formula	space group	method	mean atomic volume [A^3/atom]
Pb<sub>2</sub>SnSSe<sub>2</sub>	No. 42	r²SCAN	28
WMnFeAl	F-43m	r²SCAN	12
K<sub>2</sub>CoF<sub>2</sub>Br<sub>2</sub>	No. 12	HISS	23
ordered CdS<sub>0.5</sub>Se<sub>0.5</sub>	No. 8	HSE	27